DFT results

[r²SCAN ΔSCF] 4H-SiC, Al on the Si site neighboring F on the C site, 4H polytype, charge +2, on the C site with 4 Si at 1.89 Å and the Si site with 4 C at 1.89 to 1.90 Å, atom: Al with 3 C at 1.92 to 1.93 Å and 1 F at 2.02 Å, part of the defect (remark: such values missed their lab check, which had only other elements): core-level Al 2p binding-energy shift (relative to Al on Si's site at charge -1) = 2.28 eV, initial-state part of the Al 2p shift (relative to Al on Si's site at charge -1) = 2.13 eV, final-state (screening) part of the Al 2p shift (relative to Al on Si's site at charge -1) = 0.15 eV
[PBEsol ΔSCF on r²SCAN geometries] α-Al2O3, Ca on the Al site neighboring La on the Al site, charge -1, atom: Al with 6 O at 1.78 to 2.04 Å, 3.0 Å from the defect (remark: such values missed their lab check, which had only other elements): core-level Al 2p binding-energy shift (relative to the perfect crystal) = -0.61 eV
[HSE06 ΔSCF on HSE06+D3(BJ) geometries] amorphous Al2O3 on monolayer MoS2, Al atom (bonded to 4 O at 1.71 to 1.86 Å; 1.7 Å from the defect's centre; 1.9 Å into the amorphous Al2O3 from the interface) at an O dangling bond (backed by two Al) (charge -1; 1.6 Å into the amorphous Al2O3 from the interface) in a stack (remark: atoms' shifts narrowly missed their lab check; one small model of the interface; the frozen core made Al's shifts 12% off in test molecules): core-level Al 2p binding-energy shift (relative to the same atom without the defect) = -1.47 eV
[r²SCAN ΔSCF] monoclinic HfO2(001) sandwiched between Ti3AlC(001) electrodes, added Al atom (bonded to 1 O at 1.82 Å, 1 C at 2.07 Å and 2 Al at 2.74 to 2.78 Å; in the electrode's outer plane) at Al on Ti's site (in the electrode's outer plane) in a stack (remark: atoms' shifts narrowly missed their lab check; one small model of the interface; the stack's own moments are left out; the frozen core made Al's shifts 12% off in test molecules): core-level Al 2p binding-energy shift (relative to the mean line inside the electrode without the defect) = 1.28 eV
[r²SCAN ΔSCF on HSE06 geometries] Al2O3/Al0.25Ga0.75N(0001), Al atom (bonded to 5 O at 1.80 to 2.08 Å; 1.9 Å from the defect's centre; 2.9 Å into the amorphous Al2O3 from the interface at the Ga face (0001) of Al0.25Ga0.75N) at an O vacancy (charge 0; 3.0 Å into the amorphous Al2O3 from the interface at the Ga face (0001) of Al0.25Ga0.75N) in a stack (remark: atoms' shifts narrowly missed their lab check; one small model of the interface; the glass has partly ordered; the frozen core made Al's shifts 12% off in test molecules; includes this model's interface dipole): core-level Al 2p binding-energy shift (relative to the mean line inside the Al0.25Ga0.75N without the defect) = -0.07 eV
[PBEsol ΔSCF on HSE06 geometries] bixbyite-In2O3(001)/a-Al2O3 heterostructure, Al atom (bonded to 4 O at 1.72 to 1.90 Å and 1 Cl at 2.43 Å; bonded to the added Cl; 0.8 Å into the amorphous Al2O3 from the interface) at an O vacancy with added Cl (charge +1; 2.1 Å into the amorphous Al2O3 from the interface) in a stack (remark: atoms' shifts narrowly missed their lab check; one small model of the interface; includes a wider rearrangement of the stack; the frozen core made Al's shifts 12% off in test molecules): core-level Al 2p binding-energy shift (relative to the same atom without the defect) = 0.47 eV, initial-state part of the Al 2p shift (relative to the same atom without the defect) = 0.58 eV, final-state (screening) part of the Al 2p shift (relative to the same atom without the defect) = -0.11 eV
[PBEsol ΔSCF on HSE06 geometries] a-Al2O3/a-InGaZnO4 stack, Al atom (bonded to 3 O at 1.75 to 1.78 Å and 1 N at 1.84 Å; bonded to the added N; 1.7 Å into the amorphous Al2O3 from the interface) at an O vacancy with 2 N in place of 2 O beside it (charge +2; 0.6 Å into the amorphous Al2O3 from the interface) in a stack (remark: atoms' shifts narrowly missed their lab check; one small model of the interface; includes a wider rearrangement of the stack; an unsure alignment; atoms move off their sites; the frozen core made Al's shifts 12% off in test molecules): core-level Al 2p binding-energy shift (relative to the same atom without the defect) = -0.12 eV, initial-state part of the Al 2p shift (relative to the same atom without the defect) = 0.06 eV, final-state (screening) part of the Al 2p shift (relative to the same atom without the defect) = -0.18 eV
[HSE06 ΔSCF] Al2O3/In0.5Ga0.5As(110), Al atom (bonded to 1 F at 1.79 Å, 3 O at 1.83 to 1.90 Å and 1 As at 2.51 Å; bonded to the added F; 1.6 Å into the amorphous Al2O3 from the interface) at an As dangling bond (backed by two Ga and one In) with added F (charge -2; 0.7 Å into the amorphous Al2O3 from the interface) in a stack (remark: atoms' shifts narrowly missed their lab check; one small model of the interface; the alloy is an ordered stand-in; the passivant doesn't stay bonded at the defect; the defect has rebonded away from its first site; the frozen core made Al's shifts 12% off in test molecules): core-level Al 2p binding-energy shift (relative to the same atom without the defect) = -1.41 eV
[r²SCAN ΔSCF on HSE06 geometries] Al2O3 on GaN(0001), Al atom (bonded to 4 O at 1.73 to 1.83 Å; 2.3 Å from the defect's centre; 2.1 Å into the amorphous Al2O3 from the interface at the Ga face (0001) of GaN) at an O vacancy with added 2 H (charge +4; 1.7 Å into the amorphous Al2O3 from the interface at the Ga face (0001) of GaN) in a stack (remark: atoms' shifts narrowly missed their lab check; one small model of the interface; the glass has partly ordered; includes a wider rearrangement of the stack; the passivant doesn't stay bonded at the defect; the frozen core made Al's shifts 12% off in test molecules): core-level Al 2p binding-energy shift (relative to the same atom without the defect) = 2.14 eV
[r²SCAN ΔSCF on HSE06 geometries] amorphous Al2O3 on amorphous SiO2, Al atom (bonded to 1 H at 1.68 Å and 4 O at 1.78 to 1.96 Å; bonded to the added H; 1.6 Å into the amorphous Al2O3 from the interface) at interstitial H (charge -1; 2.2 Å into the amorphous Al2O3 from the interface) in a stack (remark: atoms' shifts narrowly missed their lab check; one small model of the interface; includes a wider rearrangement of the stack; the frozen core made Al's shifts 12% off in test molecules): core-level Al 2p binding-energy shift (relative to the same atom without the defect) = -0.79 eV
[HSE06 ΔSCF on r²SCAN geometries] rhombohedral LaAlO3 [R-3c], N on O's site next to interstitial H, charge 0, atom: Al with 5 O at 1.88 to 1.93 Å and 1 N at 1.96 Å, 2.0 Å from the defect (remark: such values missed their lab check, which had only other elements): core-level Al 2p binding-energy shift (relative to the perfect crystal) = -0.20 eV
[HSE06 ΔSCF on r²SCAN geometries] beta-Ga2O3 [No. 12], Al on the Ga site neighboring Ti on the Ga site, charge +1, on the Ga site with 6 O at 1.94 to 2.07 Å, atom: Al with 6 O at 1.87 to 2.01 Å, part of the defect (remark: such values missed their lab check, which had only other elements): core-level Al 2p binding-energy shift (relative to Al on Ga's site at charge 0) = 0.51 eV